Simulation summary

compound, space group, system, functional, remark, result, measured
GeSi₉, R3m, -, GGA-PBEsol, without LO-TO splitting, top optical phonon 503 cm-1, -
Zn2AsBr, R3m, -, HSEsol, -, calculated band gap 0.3 eV, -
cubic AgCs₂SbCl₆, -, -, r²SCAN, -, mean electron mass 0.36 m_e, -
MnFeF₄ (manganese iron fluoride), Cmmm, -, MACE-MPA-0 (machine-learned potential), -, volume 14 Å³/atom, -
K₂TaVO₆ (potassium tantalum vanadium oxide), P4/mmm, -, GGA-PBE, -, volume 12 Å³/atom, -
TiAlSnLaO₆, F-43m, "uniaxially strained by +2% along [111], zero transverse strain", GGA-PBE, -, calculated band gap 1.7 eV, -
HgBr (mercury bromide), I4/mmm, at the lattice parameters of HgI, r²SCAN+D3(BJ), -, mean distance to the nearest neighbour 2.582 Å; mean distance from the Br site to its first shell of neighbours 2.582 Å, -
PbSb2O6-type NiSb₂O₆, -, -, DFT-LDA, -, volume 11 Å³/atom, -
Ir₂Pd intermetallic, I4/mmm, -, GGA-PBEsol, -, volume 14 Å³/atom, -
SiGe, P3m1, -, MACE-MPA-0 (machine-learned potential), -, volume 22 Å³/atom, -
Na3CuO3, P42/mnm, -1.5% biaxial strain in the (110) plane, DFT-LDA, doubtful, mean electron mass 2.13 m_e, -
Mn₂AlO₄ (manganese aluminum oxide), Imma, (001) plane strained biaxially by +1.5%, GGA-PBE, -, "energy relative to the unstrained cell 3.656 meV/atom; mean in-plane stress, positive in tension 3.619 GPa", -
GaAlO₃ (gallium aluminum oxide), Cm, -, PBE+D3(BJ), -, hole mass (harmonic mean over directions) 4.059 m_e, -
Sc₃AlN₄ (scandium aluminum nitride), C2/m, (001) plane strained biaxially by -1.6%, HSE, -, calculated smallest direct gap 2.543 eV, -
ZrO₂ (zirconium oxide), P4₂/nmc, (100) plane strained biaxially by -1.5%, GGA-PBE, -, lattice constant c 5.201 Å; density 6.015 g/cm³; mean distance to the nearest neighbour 2.079 Å; shortest distance from O to its first shell of neighbours 2.071 Å; longest distance from O to its first shell of neighbours 2.096 Å; strain normal to the (100) plane 1.193 %, "unstrained ZrO2 (tetragonal, P42/nmc): a = 3.607, c = 5.176 Å (powder, XRD), density 6.1 g/cm³ (theoretical density)"
ScGaAl₂S₆ (scandium gallium aluminum sulfide), R3, -, PBE+SOC, -, calculated smallest direct gap 1.923 eV, -